Calculated properties

Compound & Space group & System & Method & Remark & Fermi-contact hyperfine coupling a for silicon-29 [MHz] & ²⁹Si anisotropic hyperfine parameter b (with A∥ = a + 2b) [MHz] \\
\hline
diamond cubic Si & Fd-3m & Ge on Si's site next to a vacancy of Si, charge +1, spin 1/2, about Cs symmetry, nucleus: Si with 4 Si at 2.36 Å, 5.92 Å from the atom with the most spin & r2SCAN on HSE06 geometries & sensitive to the k-mesh; the isotropic part lacks core polarization & -13.0 & -2.09 \\
4H-SiC & P63mc & interstitial O, 4H polytype, charge -1, spin 1/2, about Cs symmetry, nucleus: Si with 1 O at 1.63 Å and 3 C at 1.86 to 1.88 Å, with the most spin & PBEsol on HSE06 geometries & this charge is never the stable one; probably depends on the cell's size; the isotropic part lacks core polarization & -103 & -14.5 \\